First-principles data

Calculations on Ca substituting for Si in 4H-silicon carbide (4H host, nearly Cs-symmetric S = 3/2 center at the silicon k site, net charge +1) with PBEsol on HSE06 geometries (remark: a state with opposed spins is lower; the ground state is unsure) yield a net spin on all the C atoms of 2.59 electrons, a net spin on all the Ca atoms of 0.21 electrons and a net spin on all the Si atoms of 0.20 electrons.
Calculations on S at a substitutional site in carbon (C) (space group Fd3̄m) (spin-1/2 defect with charge +1 in a roughly C_3v configuration) with HSE06 yield a net spin on all the C atoms of 0.63 electrons and a net spin on all the S atoms of 0.37 electrons.